Computed values

* Ir in Fm-3m, random distribution of F on the Ir sublattice, defect-to-lattice-site ratio 2.9:100: GGA-PBEsol (remark: many defects may have changed form on relaxing; not fully relaxed) mass per unit volume 22.1 g/cm^3, volume change relative to the perfect crystal with the same number of lattice sites (uncertainty at least 0.5 percentage points) -0.3 %
* GaAlAs2 (P-4m2) with Zn on 6.25% of the Ga sites (6.8×10²⁰ cm⁻³), ordered alloy, periodic array of neutral dopants, at the undoped r2SCAN lattice, no spin-orbit coupling: HSE06 on r2SCAN geometries (remark: not checked against measurements) VBM shift upon doping, with host-core alignment 0.108 eV, spectral weight P_Km(k) of the valence band edge state 98 %, Zn character at the top of the valence band 1.8 %, doping-induced conduction band edge shift (aligned at the host cores) 0.080 eV, conduction-band-edge spectral weight after doping 94 %, percentage contribution of zinc to the conduction band minimum (CBM) 0.7 %
* non-crystalline In-Ga oxide of metal composition In:Ga = 2:1, O atom (bonded to 1 In and 2 Ga at 1.85 to 2.08 Å), non-defective cell, melt-quench realization 5: LAK on r2SCAN geometries (remark: such values missed their lab check; a learned potential made the glass) ¹⁷O quadrupolar coupling constant C_Q 4.15 MHz
* a-In–Ga–Zn–O with cation ratio In:Ga:Zn = 1:3:6, O atom (bonded to 1 Ga and 2 Zn; 3.36 Å from the defect) at an O vacancy (charge 0; the missing O was bonded to 4 Zn; nearest metals Zn at 1.6 Å, Zn at 1.8 Å, Zn at 1.9 Å, Zn at 2.6 Å and Ga at 3.5 Å): LAK on r2SCAN geometries (remark: such values missed their lab check; a learned potential made the glass) ¹⁷O quadrupolar coupling constant C_Q 4.56 MHz
* hydroxylated m-ZrO2(-111) surface bearing 2.3 terminal and 2.3 bridging OH plus 2.3 H2O per nm², reaction O-H* + Ta(NMe2)5 → O-Ta(NMe2)4* + HNMe2 (first ligand exchange), lateral cell area of 1.33 nm²: r2SCAN+rVV10 (remark: not checked against measurements) adsorption energy before reaction, E(adsorbed) − E(separated) -0.97 eV, reaction energy ΔE, separated reactants → separated products -0.64 eV, E(separated products, best site found) − E(separated reactants) -1.57 eV, pre-desorption reaction energy, from separated reactants to adsorbed products -1.37 eV, desorption energy of the gaseous product 0.73 eV
* RP Sr4Sn3O10, fully relaxed, space group P21/c, axes of the ideal Ruddlesden-Popper cell with a ≤ b: r2SCAN+rVV10 (remark: this method missed its lab check; the Ruddlesden-Popper cell can't hold tilts that may lower it) a-axis soft-mode frequency 127 1/cm, soft-mode frequency (E ∥ b) 127 1/cm, c-axis soft-mode frequency 154 1/cm, fraction of the a-axis ionic permittivity due to the soft mode 0.16, b-axis soft-mode contribution normalized to the b-axis ionic dielectric constant 0.16, fraction of the c-axis ionic permittivity due to the soft mode 0.16
* rutile GeO2 in P42/mnm, Zr migration by the vacancy mechanism, path: the lowest for long-range travel along one line, on Ge's site, paired with a vacancy of Ge, charge -4: r²SCAN (remark: not checked against measurements) diffusion barrier 3.24 eV
* β-Si3N4(0001) with 6.0 Si-H and 6.0 NH per nm², Hf atom (bonded to H and 4 Cl) of intact adsorbed HfCl4, coverage 0.67 per nm²: r2SCAN ΔSCF on r2SCAN+rVV10 geometries (remark: not checked against measurements; less sure for a transition metal in a compound) Hf 4f7/2 initial-state shift vs. Hf bound to 4 Cl in HfCl4(g) -0.48 eV
* Sb2Te3, tellurium recoil atom, tetradymite structure, 6-fold coordinated by Sb, 140-atom supercell at 0 K, r2SCAN+rVV10 lattice constants, recoil ~3° from [0001] and 48° from a bond direction, impact parameter 2.4 Å with the Sb atom 2.1 Å ahead: r2SCAN molecular dynamics (remark: not checked against measurements) displacement threshold T_d for residual damage of any type 10.4 eV, TDE for Frenkel pair production (PKA or any other atom) 10.4 eV
* Mo3Si in Pm-3n, V migration by the vacancy mechanism, on Mo's site, paired with a vacancy of Mo, rich limits set by the pure elements or spontaneous vacancies, ignoring other compounds: r²SCAN (remark: this method missed its lab check; diffusion in real samples may be far faster) diffusion activation energy at the equilibrium vacancy concentration under Mo-rich conditions 5.29 eV, diffusion activation energy at the equilibrium vacancy concentration under Si-rich conditions 4.85 eV
* NbOI2-type monolayer NbOClBr oriented with Cl above and Br below, structural relaxation initialized in a polar state: DFT-LDA (remark: not checked against measurements) effective charge from the dipole moment per metal atom divided by its polar displacement 10.8 e
* gas-phase reaction ZnCl2(NH3) → ZnCl2 + NH3: a collision-limit estimate on CCSD(T)//PBE0-D3(BJ) (remark: not checked against measurements) upper bound on log10(k∞/s⁻¹) at 300 °C 7.7